Task: estimate the optB86b-vdW result for CaIr2BP (I4mm).
Answer: energy of formation -0.7 eV/atom

Q: What does LDA give for cubic In2AgSc (Fm-3m)?
A: The energy of formation is -0.3 eV/atom.

Task: estimate the HSE06 result for monoclinic Zn3SiGe2P6 (C2).
Answer: energy of formation -0.3 eV/atom

Task: estimate the r²SCAN result for orthorhombic Ga2Al2As3Bi (Cmm2).
Answer: energy of formation -0.4 eV/atom

Task: estimate the TPSS result for tetragonal PtLi5 (P4/mmm) (remark: doubtful: it includes the strain energy of another functional's geometry).
Answer: energy of formation -0.2 eV/atom

Q: What does PBEsol give for cubic RuWTa2 (Fm-3m)?
A: The energy of formation is -0.3 eV/atom.

Q: What does SCAN give for tetragonal LaMgGe2 (P4/mmm)?
A: The energy of formation is -0.5 eV/atom.

Task: estimate the HSE06 result for hexagonal PdTiGe (P-6m2) (remark: doubtful: it includes the strain energy of another functional's geometry).
Answer: energy of formation -0.7 eV/atom